{"compound": "C20H11Br2NO2", "space_group": "No. 2", "method": "HSE06 hybrid DFT", "calculated energy band gap [eV]": 2.51}
{"compound": "AgCrOF4", "space_group": "No. 2", "method": "r2SCAN+U", "density of states at the Fermi level [per eV per atom]": 0.32}
{"compound": "AgCrSe2", "space_group": "No. 160", "method": "r2SCAN meta-GGA", "E_hull [meV/atom]": 0.0, "cohesion energy [eV per atom]": 3.43, "mass density [g/cm³]": 6.23}
{"compound": "LiGeSbSe3", "space_group": "No. 156", "method": "r2SCAN meta-GGA", "CBM effective mass [m₀]": 0.30}
{"compound": "C4H6Cl2CuN2O2", "space_group": "No. 7", "method": "r2SCAN+rVV10", "bulk elastic modulus [GPa]": 20}
{"compound": "InOF", "space_group": "No. 92", "method": "r2SCAN meta-GGA", "electric field gradient Vzz at In [×10²¹ V/m²]": 20.5, "EFG asymmetry parameter η at the In site": 0.89, "magnitude of e²qQ/h at the In site [MHz]": 382, "highest nuclear quadrupole resonance frequency of indium [MHz]": 59.4, "electric field gradient Vzz at O [×10²¹ V/m²]": -10.0, "EFG asymmetry parameter η at the O site": 0.01}
{"compound": "YRhGe3", "space_group": "No. 10", "method": "r2SCAN meta-GGA", "mean imaginary part of the interband dielectric function from 800 to 2500 nm": 25}
{"compound": "SrP4", "space_group": "P21/c", "method": "r2SCAN+rVV10", "bulk elastic modulus [GPa]": 49}
{"compound": "Nb3Ru4Ga", "space_group": "No. 166", "method": "r2SCAN meta-GGA", "average volume per atom [Å3/atom]": 15.2}
{"compound": "YPdGa", "space_group": "No. 62", "method": "r2SCAN meta-GGA", "unscreened Drude plasma energy [eV]": 3.79, "lowest bare plasma energy over all polarisations [eV]": 3.07, "energy of the lowest-lying plasmon [eV]": 13.25, "plasmonic quality factor −ε1/ε2 at 633 nm": 0.49, "opaque-surface solar absorptance α_sol [%]": 40, "luminous transmittance T_lum for a 10 nm thin film [%]": 37}
{"compound": "Cs2Co2PtSe4", "space_group": "No. 69", "method": "r2SCAN+rVV10", "electron mass parallel to the a-axis [m₀]": 0.87, "electron effective mass along the b axis [m₀]": 2.1, "electron effective mass along [001] [m₀]": 4.0}
{"compound": "anti-CdI2-type Ti2O", "method": "r2SCAN meta-GGA", "interband imaginary permittivity ε″ at 0.5 eV": 19, "interband imaginary permittivity ε″ at 0.75 eV": 23, "interband imaginary permittivity ε″ at 1 eV": 27, "interband imaginary permittivity ε″ at 1.25 eV": 27, "interband imaginary permittivity ε″ at 1.5 eV": 24, "interband imaginary permittivity ε″ at 2 eV": 19}
{"compound": "Ti4NbC4", "space_group": "No. 87", "method": "r2SCAN meta-GGA", "interband imaginary permittivity ε″ at 3 eV": 13, "interband imaginary permittivity ε″ at 5 eV": 11}
{"compound": "AgRhTe4", "space_group": "No. 10", "method": "r2SCAN+rVV10", "optical absorption per unit volume of a small spherical particle in water between 400 and 700 nm [μm²/μm³]": 16, "optical absorption per unit volume of a small spherical particle in water between 700 and 1350 nm [μm²/μm³]": 3.8}
{"compound": "K3NaO(NO2)2", "space_group": "Immm", "method": "r2SCAN meta-GGA", "ΔEf [eV per atom]": -1.03}
{"compound": "La2Pd3PtGa4", "space_group": "No. 115", "method": "r2SCAN meta-GGA", "Pt 5d PDOS per atom integrated over occupied states": 8.9, "platinum 5d band centre (filled states only, Fermi level at zero) [eV]": -3.55, "Ga 4s PDOS per atom integrated over occupied states": 1.2, "gallium 4s band centre (filled states only, Fermi level at zero) [eV]": -6.60, "Ga 4p PDOS per atom integrated over occupied states": 2.1, "gallium 4p band centre (filled states only, Fermi level at zero) [eV]": -2.80}